Simulation summary

## triclinic CuMg2O6Te in P1, neutral vacant O site (Va_O) (site 1 of 6), vs. pure elements, 30 atoms/cell
MACE-MPA-0 (machine-learned potential) results
remark: doubtful
defect formation enthalpy ΔHf: 2.47 eV

## trigonal HfOsP in P31m, neutral vacant Os site (Va_Os), vs. pure elements, 27 atoms/cell
MS2 results
remark: doubtful: it includes the strain energy of another functional's geometry
defect formation enthalpy ΔHf: 0.81 eV

## orthorhombic Fe14GaMn in Cmmm, neutral vacant Fe site (Va_Fe) (site 6 of 6), vs. pure elements, 32 atoms/cell
MACE-MPA-0 (machine-learned potential) results
defect formation enthalpy ΔHf: 1.79 eV

## orthorhombic ordered In0.875Al0.125Sb in Amm2, neutral In self-interstitial (In_i), vs. pure elements, 32 atoms/cell
vdW-DF2 results
remark: doubtful: it includes the strain energy of another functional's geometry
defect formation enthalpy ΔHf: 2.41 eV